DFT results

| Crystal | Theory | Remark | Result |
|---|---|---|---|
| gas-phase reaction [GaMe2F]2 → 2 GaMe2F | ωB97M-V//PBE0-D3(BJ) | - | dissociation enthalpy at 298 K 161.0 kJ/mol; Gibbs energy of reaction at 298 K and 1 bar 103 kJ/mol; Gibbs energy of reaction at 500 K and 1 bar 63 kJ/mol; Gibbs energy of reaction at 700 K and 1 bar 24 kJ/mol |
| gas-phase reaction [ZnCl(OtBu)]2 → 2 ZnCl(OtBu) | ωB97M-V//PBE0-D3(BJ) | not checked against measurements | dissociation enthalpy at 298 K 199.6 kJ/mol; Gibbs energy of reaction at 298 K and 1 bar 145 kJ/mol; Gibbs energy of reaction at 500 K and 1 bar 104 kJ/mol; Gibbs energy of reaction at 700 K and 1 bar 64 kJ/mol |
| gas-phase reaction [InMe2(OiPr)]2 → 2 InMe2(OiPr) | CCSD(T)//PBE0-D3(BJ) | not checked against measurements | dissociation enthalpy at 298 K 218.9 kJ/mol |
| the gas-phase reaction [Al(OSiMe3)3]2 → 2 Al(OSiMe3)3 | ωB97M(2)//PBE0-D3(BJ) | not checked against measurements | dissociation enthalpy at 298 K 289.0 kJ/mol |
| gas-phase reaction [ZnCl(NEtMe)]2 → 2 ZnCl(NEtMe) | ωB97M-V//PBE0-D3(BJ) | not checked against measurements; unsure, as CCSD(T) disagrees | dissociation enthalpy at 298 K 178.6 kJ/mol; Gibbs energy of reaction at 298 K and 1 bar 114 kJ/mol; Gibbs energy of reaction at 500 K and 1 bar 69 kJ/mol; Gibbs energy of reaction at 700 K and 1 bar 25 kJ/mol |
| gas-phase reaction [Y(SiH3)3]2 → 2 Y(SiH3)3 | ωB97M(2)//PBE0-D3(BJ) | not checked against measurements | dissociation enthalpy at 298 K 369.0 kJ/mol |
| gas-phase reaction [Zn(iPr)2]2 → 2 Zn(iPr)2 | ωB97M-V//PBE0-D3(BJ) | not checked against measurements; the dimer is a loose pair | dissociation enthalpy at 298 K 32.3 kJ/mol; Gibbs energy of reaction at 298 K and 1 bar -24 kJ/mol; Gibbs energy of reaction at 500 K and 1 bar -66 kJ/mol; Gibbs energy of reaction at 700 K and 1 bar -107 kJ/mol |
| gas-phase reaction [Ba(OMe)2]2 → 2 Ba(OMe)2 | ωB97M-V//PBE0-D3(BJ) | not checked against measurements | dissociation enthalpy at 298 K 204.5 kJ/mol; Gibbs energy of reaction at 298 K and 1 bar 143 kJ/mol; Gibbs energy of reaction at 500 K and 1 bar 99 kJ/mol; Gibbs energy of reaction at 700 K and 1 bar 55 kJ/mol |
| gas-phase reaction Mo2O4Br4 → 2 MoO2Br2 | ωB97M-V//PBE0-D3(BJ) | not checked against measurements | dissociation enthalpy at 298 K 22.7 kJ/mol |
| gas-phase reaction [Lu(NEtMe)3]2 → 2 Lu(NEtMe)3 | ωB97M(2)//PBE0-D3(BJ) | not checked against measurements | dissociation enthalpy at 298 K 264.0 kJ/mol |
| gas-phase reaction [Y(SMe)3]2 → 2 Y(SMe)3 | ωB97M(2)//PBE0-D3(BJ) | not checked against measurements | dissociation enthalpy at 298 K 317.4 kJ/mol |
| the gas-phase reaction [GaHCl2]2 → 2 GaHCl2 | ωB97M(2)//PBE0-D3(BJ) | not checked against measurements | dissociation enthalpy at 298 K 98.4 kJ/mol |
| gas-phase reaction [InPh3]2 → 2 InPh3 | ωB97M-V//PBE0-D3(BJ) | not checked against measurements | dissociation enthalpy at 298 K 103.1 kJ/mol; Gibbs energy of reaction at 298 K and 1 bar 44 kJ/mol; Gibbs energy of reaction at 500 K and 1 bar 1 kJ/mol; Gibbs energy of reaction at 700 K and 1 bar -41 kJ/mol |
| gas-phase reaction [InMe2(OMe)]2 → 2 InMe2(OMe) | r2SCAN-D4//PBE0-D3(BJ) | not checked against measurements | dissociation enthalpy at 298 K 203.6 kJ/mol |
| gas-phase reaction Co2(CO)8 → 2 Co(CO)4 | CCSD(T)//PBE0-D3(BJ) | not checked against measurements; a large T1 diagnostic; the dimer is a loose pair | dissociation enthalpy at 298 K 122.2 kJ/mol |
| the gas-phase reaction [Y(NMe2)3]2 → 2 Y(NMe2)3 | ωB97M-V//PBE0-D3(BJ) | not checked against measurements | dissociation enthalpy at 298 K 249.5 kJ/mol; Gibbs energy of reaction at 298 K and 1 bar 192 kJ/mol; Gibbs energy of reaction at 500 K and 1 bar 151 kJ/mol; Gibbs energy of reaction at 700 K and 1 bar 111 kJ/mol |